Compound & Space group & System & Functional & Result & experiment \\
\hline
ZnSnO3 & C2/m & - & DFT (PBE) & polycrystalline shear modulus in the Voigt-Reuss-Hill approximation 33.33 GPa; Young's modulus (Voigt–Reuss–Hill average) 86.91 GPa; polycrystalline Poisson's ratio ν (Hill average) 0.304; longitudinal acoustic velocity (polycrystalline average) 4.667 km s⁻¹; polycrystalline transverse sound velocity 2.478 km s⁻¹; Debye temperature derived from elastic moduli 340.5 K & - \\
hcp Cu & P6_3/mmc & (0001) surface plane, 10.3 Å thick film & DFT (PBEsol) & work function φ 4.9 eV & Cu (Fm-3m): work function 4.8 eV (photoelectric) \\